Computed values

Neutral antisite Bi on the Te sublattice (next to 2 Bi and 1 Sb) in a sheet of Bi₂Sb₂S₃Te₃ (20-atom supercell) was studied in HSE06 (remark: doubtful), where its cell spin magnetic moment equals 0.500 Bohr magnetons and its maximum site-projected spin moment equals 0.070 Bohr magnetons. P substituting for O (next to 1 Nb) in InNbO4 (P2/c) (1 in 16) was studied in LDA, where its cell spin magnetic moment equals 1 Bohr magnetons and its maximum site-projected spin moment equals 0.316 Bohr magnetons. As substituting for Se (next to 4 Cd) in BeCd4Se5 (I-4) (1 in 15) was studied in AM05 (remark: doubtful: the moment doesn't fit the electron count, so bands are partly filled on this k-mesh), where its cell spin magnetic moment equals 0.773 Bohr magnetons and its maximum site-projected spin moment equals 0.157 Bohr magnetons. Zr substituting for Sn in Sn6SiO8 (I-4m2) (1 in 12) was studied in vdW-DF2 (remark: doubtful), where its cell spin magnetic moment equals 0.443 Bohr magnetons and its maximum site-projected spin moment equals 0.070 Bohr magnetons. An I-for-S substitution (site 2 of 3) in zirconium trisulfide (No. 11) (substitution level 1/24) was studied in LDA (remark: doubtful), where its cell spin magnetic moment equals 0.212 Bohr magnetons and its maximum site-projected spin moment equals 0.048 Bohr magnetons. Within PBEsol+SOC, a neutral vacant C site in CdAg₃KC₆N₆ (No. 149) (34-atom supercell) is found to have a cell spin magnetic moment of 2.027 Bohr magnetons, a maximum site-projected spin moment of 1.194 Bohr magnetons and a largest absolute orbital contribution to an atom's magnetic moment of 0.008 Bohr magnetons. Neutral antisite Al on the As sublattice (next to 3 Al and 1 Ga) in Al₂Ga₃P₂As₃ (No. 8) (30-atom supercell) was studied in LDA (remark: doubtful: the moment doesn't fit the electron count, so bands are partly filled on this k-mesh), where its cell spin magnetic moment equals 0.629 Bohr magnetons and its maximum site-projected spin moment equals 0.058 Bohr magnetons. Within PBEsol, a Fe-for-Bi substitution in anti-ThCr2Si2-type BiLa₂O₂ (20% Fe-doped) is found to have a cell spin magnetic moment of 2.852 Bohr magnetons and a maximum site-projected spin moment of 3.255 Bohr magnetons. A neutral Al vacancy (site 1 of 2) in ZnAl2SnO6 (R3) (40-atom cell) was studied in r²SCAN+D3(BJ)-ATM, where its cell spin magnetic moment equals 3 Bohr magnetons and its maximum site-projected spin moment equals 0.463 Bohr magnetons. Within r²SCAN, a Mo-for-Bi substitution in BiNiLaBaO₆ (No. 8) (substitution level 1/4) (remark: doubtful: the moment doesn't fit the electron count, so bands are partly filled on this k-mesh) is found to have a cell spin magnetic moment of 3.296 Bohr magnetons and a maximum site-projected spin moment of 1.580 Bohr magnetons. A neutral Cu vacancy (16-fold site) in UCu5 (F-43m) (24-atom cell) was studied in HSE06 (remark: doubtful: the cells may be in different spin or electronic states, so their differences needn't come from the stated change), where its cell spin magnetic moment equals 10.76 Bohr magnetons. Within r²SCAN, V substituting for Hf in HfO2 (P42/nmc) (1 in 16) is found to have a cell spin magnetic moment of 1 Bohr magnetons and a maximum site-projected spin moment of 0.818 Bohr magnetons.